Computed values

formula	space group	method	remark	result
Br<sub>6</sub>InRbTh	P-31c	r2SCAN+rVV10 shifted to the HSE06 gap	-	refractive index in the long-wavelength limit 1.81; high-frequency dielectric constant ε<sub>∞</sub> 3.29; real part of the complex refractive index at 589 nm 1.86; double refraction at long wavelengths 0.062; birefringence value (Δn) at λ = 589 nm 0.074; constringence 23
Sr2NiCmO6	Fm-3m	r2SCAN+U	-	E<sub>form</sub> -2.46 eV per atom
BLaNi<sub>3</sub>Pd	P6/mmm	r2SCAN	-	plasma energy ħω_p 3.55 eV; r.m.s. Fermi speed 3.98 ×10⁵ m/s; product of electrical resistivity ρ and carrier mean free path λ 16.9 ×10⁻¹⁶ Ω m²; min. plasma freq. 2.46 eV; Drude plasma energy (maximum over directions) 5.07 eV; ρλ product along the best axis 9.21 ×10⁻¹⁶ Ω m²
YZn8	I4/mmm	r2SCAN	-	V<sub>zz</sub>(Y) -2.32 ×10²¹ V/m²; yttrium electric field gradient (EFG) asymmetry parameter 0.00
La2AuZn3Al4	P-4m2	r2SCAN	-	L* value 80; colour parameter a* 0.00; CIELAB b* 2; C* (CIELAB color) 2
HoKS<sub>2</sub>	R-3m	r2SCAN+rVV10	4f levels left out	E<sub>hull</sub> 0.0 meV/atom; density 4.43 g/cm^3
BCaMnO4	Pnma	r2SCAN+U	-	E<sub>hull</sub> 0.0 meV/atom; density 3.69 g/cm^3
Ca<sub>3</sub>N<sub>6</sub>UY<sub>2</sub>	C2/m	HSE06	-	calculated minimum direct band gap 2.83 eV; bandgap calculated with spin–orbit coupling (SOC) 2.71 eV; calculated direct band gap with SOC 2.79 eV
AuHfSc	C2/m	r2SCAN	-	per-atom electron population of the occupied Sc(3d) states 1.8; centroid of the occupied Sc 3d PDOS (E<sub>F</sub> = 0) -1.96 eV; per-atom electron population of the occupied Hf(5d) states 3.2; centroid of the occupied Hf 5d PDOS (E<sub>F</sub> = 0) -1.80 eV; per-atom electron population of the occupied Au(5d) states 9.5; centroid of the occupied Au 5d PDOS (E<sub>F</sub> = 0) -5.35 eV
GeLa<sub>3</sub>Te<sub>2</sub>	Immm	r2SCAN+rVV10	-	width of the energy range where the principal components of Re ε differ in sign 0.00 eV; absorptive part ε<sub>2</sub> of the interband dielectric function averaged from 800 to 2500 nm 3.1
K4Na2BiAs	P-6m2	r2SCAN+rVV10	-	effective mass of electrons in the (001) plane 0.12 mₑ; m<sub>e</sub>* along c 0.16 mₑ
O<sub>3</sub>PTl<sub>2</sub>	Pbca	r2SCAN	-	shortest P–O distance 1.53 Å; shortest Tl–O distance 2.51 Å
CuLu<sub>2</sub>O<sub>14</sub>S<sub>2</sub>Te<sub>2</sub>	P-1	r2SCAN+U	-	net spin moment 0.00 μB/atom
BaBiO<sub>6</sub>SrY	F-43m	r2SCAN shifted to the HSE06 gap	-	refractive index in the long-wavelength limit 1.97; high-frequency dielectric constant ε<sub>∞</sub> 3.90; real part of the complex refractive index at 589 nm 2.02; constringence 30; direct absorption onset at α = 1 μm⁻¹ 4.59 eV; calculated absorption onset energy minus bandgap 0.62 eV
Al<sub>2</sub>CaO<sub>6</sub>Ti	C2/c	r2SCAN	-	Al quadrupolar coupling constant C<sub>Q</sub> (absolute value) 3.89 MHz; highest pure quadrupole resonance frequency of aluminum 1.14 MHz; V<sub>zz</sub>(Ti) -8.93 ×10²¹ V/m²; titanium electric field gradient (EFG) asymmetry parameter 0.39; Ti quadrupolar coupling constant C<sub>Q</sub> (absolute value) 53.4 MHz; highest pure quadrupole resonance frequency of titanium 11.3 MHz
C<sub>30</sub>H<sub>44</sub>N<sub>2</sub>O<sub>4</sub>	P-1	HSE06	-	calculated minimum direct band gap 2.95 eV; bandgap calculated with spin–orbit coupling (SOC) 2.88 eV
Mg4GeSi	P4/mmm	r2SCAN	-	bulk modulus divided by modulus of rigidity 1.13; longitudinal wave speed c<sub>L</sub> 6.96 km/s; transverse acoustic velocity 4.43 km/s; mean sound velocity v<sub>m</sub> 4.87 km/s; Debye temperature (Θ<sub>D</sub>) 523 K; minimum lattice thermal conductivity κ<sub>min</sub> 1.1 W/m-K
Au<sub>8</sub>Cu<sub>2</sub>Sn	C2/m	r2SCAN	-	imaginary part of the interband dielectric function at 3 eV 8.6; imaginary part of the interband dielectric function at 5 eV 5.3
triclinic boric acid	-	r2SCAN+rVV10 shifted to the HSE06 gap	-	n(589 nm) for E ⊥ bc 1.39; refractive index at 26° from [001] at a wavelength of 589 nm 1.51; RI at 589 nm (vibration direction 56° from b) 1.52
AgGeF6	P-1	r2SCAN	-	net spin moment 0.00 μB/atom
H<sub>6</sub>LaMgNa	P3	r2SCAN	-	average partial charge on sodium by Bader partitioning 0.85 e; average partial charge on lanthanum by Bader partitioning 1.83 e; average partial charge on magnesium by Bader partitioning 1.66 e; average partial charge on hydrogen by Bader partitioning -0.72 e
HfSc<sub>2</sub>Se<sub>4</sub>	Cmmm	r2SCAN	-	Hf quadrupolar coupling constant C<sub>Q</sub> (absolute value) 385 MHz; highest pure quadrupole resonance frequency of hafnium 82.4 MHz
LaPdPt2Al2	P-3m1	r2SCAN	-	cell volume per atom 18.8 Å³ per atom
K<sub>3</sub>S<sub>4</sub>Ta	Pnma	r2SCAN+rVV10	-	per-atom electron population of the occupied K(3p) states 6.0; band center ε_3p − E<sub>VBM</sub> of occupied K states -12.83 eV; per-atom electron population of the occupied Ta(5d) states 3.7; per-atom electron population of the occupied S(3p) states 4.8; band center ε_3p − E<sub>VBM</sub> of occupied S states -1.48 eV
lead titanate	C2/m	r2SCAN+rVV10	-	average partial charge on lead by Bader partitioning 1.42 e; average partial charge on titanium by Bader partitioning 2.25 e; average partial charge on oxygen by Bader partitioning -1.22 e
FeGe<sub>3</sub>Zr<sub>3</sub>	C2/m	r2SCAN	-	Fermi-level density of states 0.39 per eV per atom
LaMgPtZn<sub>2</sub>	Imm2	r2SCAN	-	per-atom electron population of the occupied La(5d) states 2.5; centroid of the occupied La 5d PDOS (E<sub>F</sub> = 0) -2.45 eV; per-atom electron population of the occupied La(4f) states 0.2; centroid of the occupied La 4f PDOS (E<sub>F</sub> = 0) -1.91 eV; per-atom electron population of the occupied Pt(5d) states 9.2; centroid of the occupied Pt 5d PDOS (E<sub>F</sub> = 0) -3.44 eV
GaInSe<sub>3</sub>TeZn	P1	r2SCAN+rVV10	-	calculated bandgap 1.55 eV
Ag<sub>2</sub>Au<sub>3</sub>La<sub>2</sub>	Cmcm	r2SCAN	-	imaginary part of the interband dielectric function at 3 eV 8.3; imaginary part of the interband dielectric function at 5 eV 6.9
Co<sub>4</sub>Ga	I4/m	r2SCAN	-	imaginary part of the interband dielectric function at 3 eV 10; imaginary part of the interband dielectric function at 5 eV 6.1
BaSbSe<sub>3</sub>	P2<sub>1</sub>/c	r2SCAN+rVV10	-	E<sub>form</sub> -1.06 eV per atom
Ba2Sr7Ca2	C2/m	r2SCAN	-	E<sub>form</sub> 0.06 eV per atom